- FeCoSi4 (space group C2/m): DFT (PBEsol) lattice constant a 12.49 Å, lattice constant b 3.759 Å, lattice constant c 6.541 Å, density 4.987 g/cm³, mean distance to the nearest neighbour 2.301 Å, β of the conventional cell 100.1 °